- Li2CaLuMgAlN4 (P21/c, monoclinic): PBE0 formation energy -1.10 eV/atom
- RbAgIn2O4 (P-3m1): HSE06 computed E_gap 2.00 eV
- Sr3Bi4O9 (P21/m): r²SCAN+rVV10 B_0 58 GPa
- Ni3Te (P63/mmc, hexagonal): r²SCAN+rVV10 rigidity modulus 32 GPa, Young's modulus (Y) 91 GPa